Simulation summary

Within HSE06, Ti3MgC (Pm-3m, no. 221) is found to have a density of electronic states g(E) within roughly 0.4 eV on either side of the Fermi level of 0.418 states/eV per atom.
Within PBEsol, Al2Co2Ir2MnTi (P-4m2, no. 115) is found to have a density of electronic states g(E) within roughly 0.4 eV on either side of the Fermi level of 0.302 states/eV per atom, a spin polarisation of the electronic states near the Fermi level of 59.79 % and a largest local spin magnetic moment μ_spin of 3.106 Bohr magnetons.
Within HSEsol, GaIrO4 (I41md, no. 109) (remark: doubtful: the average over energy may be far from the value at the Fermi level itself, and can even change the other way) is found to have a density of electronic states g(E) within roughly 0.4 eV on either side of the Fermi level of 0.178 states/eV per atom.
Lu substituting for Nb in A15 Nb3Al (Pm-3n) (4.17% Lu) was studied in r2SCAN, where its density of electronic states g(E) within roughly 0.4 eV on either side of the Fermi level equals 1.090 states/eV per atom.
Within PBEsol, neutral antisite nickel on the iron sublattice (next to 3 Fe, 8 Ni and 1 Pd) in Ni7PdFe4 (P-1, no. 2) (24-atom cell) is found to have a density of electronic states g(E) within roughly 0.4 eV on either side of the Fermi level of 1.023 states/eV per atom, a spin polarisation of the electronic states near the Fermi level of -54.44 %, a total spin magnetic moment of the cell of 28.91 Bohr magnetons and a largest local spin magnetic moment μ_spin of 2.748 Bohr magnetons.
Si substituting for Ga in CaRh2GaGe (I4mm) (1 in 5) was studied in r2SCAN, where its density of electronic states g(E) within roughly 0.4 eV on either side of the Fermi level equals 0.371 states/eV per atom.
Neutral interstitial tellurium in Al2AgTe4 (P-42m, no. 111) (28-atom cell) was studied in PBEsol, where its density of electronic states g(E) within roughly 0.4 eV on either side of the Fermi level equals 0.269 states/eV per atom.
In2NiFe4 (C2/m, no. 12) was studied in r2SCAN, where its density of electronic states g(E) within roughly 0.4 eV on either side of the Fermi level equals 0.585 states/eV per atom, its spin polarisation of the electronic states near the Fermi level equals -41.90 % and its largest local spin magnetic moment μ_spin equals 2.793 Bohr magnetons.